DFT results

optB86b-vdW predicts that rhombohedral ZnPtOSe [R3m] has a volume per atom of 15.3 Å³/atom.